{"compound": "a-SiO2 (4.1 OH/nm²)", "system": "reaction O-H* + Ru(cymene)(chd) → O-Ru(chd)(cymene·H)* (Ru(cymene)(chd) = (1,3-cyclohexadiene)(p-cymene)ruthenium), 1.45 nm² surface unit cell", "method": "HSE06-D3(BJ)//r2SCAN+rVV10", "remark": "r2SCAN+rVV10 missed its lab check on barriers; a lower path may exist; one patch of a glass that a learned potential made; the adsorbed and transition states count from slightly different forms of the surface; the reference surface relaxed to a lower form; the slab has a lower form", "Ea from the adsorbed state [eV]": 1.72}
{"compound": "H-covered Si(110)", "system": "reaction CH3(g) + H* → CH4(g) (abstraction by a radical) at a surface Si atom, 1.25 nm² cell", "method": "r2SCAN+rVV10", "remark": "this method missed its lab check on barriers", "Ea (from the adsorbed state) [eV]": 0.07, "ΔE‡ relative to separated reactants [eV]": -0.04, "transition-state energy relative to the adsorbed products [eV]": 1.24, "overall energy barrier including desorption (largest rise from any state to a subsequent one) [eV]": 0.10}